a Ga vacancy near the interface of pseudomorphic Al0.25Ga0.75N on GaN(0001), 3.5 Å into the Al0.25Ga0.75N from interface 2, the N face, (000-1), of GaN against Al0.25Ga0.75N, at a site bonded to 4 N
functional: r2SCAN
remark: one site in one model; one charge is only metastable; the defect moves or rebonds away from this site; includes a wider rearrangement of the stack; a broken-symmetry spin state; the same calculation in HSE06 missed its lab check
E(+2/+1) − E_V, with E_V of GaN: -0.45 eV

O vacancy decorated with 2 H atoms in the interfacial region of Al₂SiO₅ on GaN(0001), interface 1 between GaN (Ga face, (0001)) and amorphous Al₂SiO₅, 0.8 Å into the Al₂SiO₅
functional: HISS
remark: one site in one model; the passivant doesn't stay bonded at the defect; its depth differs with its charge; the same calculation in HSE06 missed its lab check
E(+4/+2) − E_V, with E_V of GaN: 1.70 eV

Ga vacancy near the interface of SiO₂ on the polar faces of GaN, 3.9 Å inside GaN from its N-polar (0001̄) interface with SiO₂ (interface 2), bonded to 4 N
functional: TASK
remark: one site in one model; the same calculation in HSE06 missed its lab check
E(0/-1) − E_V, with E_V of GaN: 0.76 eV
E(-1/-2) − E_V, with E_V of GaN: 1.24 eV

Si on Ga's site with added H near the interface of Al2O3 on GaN(0001), 6.1 Å deep in GaN, interface 1, Ga-face (0001) GaN/Al₂O₃
functional: HSE06
remark: one site in one model; a metastable level; the passivant doesn't stay bonded at the defect; this method missed its lab check
E(+1/0) − E_V, with E_V of GaN: 1.39 eV

an N vacancy with added H near the interface of Si3N4 on the polar faces of GaN, 3.9 Å into the GaN from interface 1, the Ga face, (0001), of GaN against Si3N4
functional: HSE06
remark: one site in one model; one charge is only metastable; this method missed its lab check
E(0/-1) − E_V, with E_V of GaN: 3.71 eV

an Al vacancy near the interface of pseudomorphic Al0.5Ga0.5N on GaN(0001), 6.0 Å into the Al0.5Ga0.5N from interface 2, the N face, (000-1), of GaN against Al0.5Ga0.5N, at a site bonded to 4 N
functional: HISS
remark: one site in one model; the same calculation in HSE06 missed its lab check
E(0/-1) − E_V, with E_V of GaN: 1.47 eV
E(-1/-2) − E_V, with E_V of GaN: 2.03 eV
E(-2/-3) − E_V, with E_V of GaN: 2.37 eV